Computed values

trigonal In5GaAs6 (P31m) by DFT (PBEsol) → ΔH_f -0.20 eV/atom
MgAgInSn (Cm) by PBEsol+D3 → theoretical energy band gap 0.00 eV
tetragonal MgRhCu2 (P4/mmm) by r2SCAN+SOC → density of states within about 0.4 eV of the Fermi energy 0.496 states/eV per atom
trigonal PbGe2 (P-3m1) by r2SCAN meta-GGA (remark: without LO-TO splitting) → ω_max(Γ) 251 1/cm
trigonal Sn3PtS3Se5 (P3m1) by r2SCAN meta-GGA → theoretical energy band gap 0.48 eV
tetragonal Sc3FeRh2 (P4/mmm) by r2SCAN meta-GGA (remark: doubtful) → G_VRH 41.85 GPa, Young's modulus E in the Hill approximation 112.0 GPa, elastic tensor component C11 160.2 GPa, elastic tensor component C12 122.7 GPa, elastic tensor component C13 75.96 GPa, elastic tensor component C33 170.9 GPa
perovskite strontium ferrate(IV), (110) plane strained biaxially by -3% by rVV10 → density of states within about 0.2 eV of the Fermi energy 0.243 states/eV per atom, spin polarization around the Fermi energy -33.65 %, highest spin magnetic moment among all atomic sites 2.768 μB, E(ε) − E(0) 23.72 meV atom⁻¹, mean in-plane stress (negative in compression) -11.04 GPa; vs experimental value: unstrained SrFeO3 (cubic perovskite, Pm-3m): ordered moment = 2.7 μB (for Fe, spiral order, near-stoichiometric oxygen)
monoclinic InAl3 (C2/m) by BEEF-vdW → density of states within about 0.2 eV of the Fermi energy 0.441 states/eV per atom, average band velocity magnitude at E_F 12.20 10⁵ m/s
tetragonal Ni6SiAs (P4/mmm), constrained to the Ni6SiSb lattice by DFT (PBEsol) (remark: doubtful: the average over energy may be far from the value at the Fermi level itself, and can even change the other way) → density of states within about 0.2 eV of the Fermi energy 0.675 states/eV per atom
orthorhombic BaSrO4 (Cmmm) by DFT (PBEsol) → volume per atom 14.9 Å³ per atom
rhombohedral Sn2Pb3Se2Te3 (R3m) by DFT (PBEsol) (remark: doubtful: the gap is so narrow that the bands may be crossed or inverted) → theoretical energy band gap 0.12 eV
trigonal Sc2Ge (P-3m1) by rVV10 → theoretical energy band gap 0.00 eV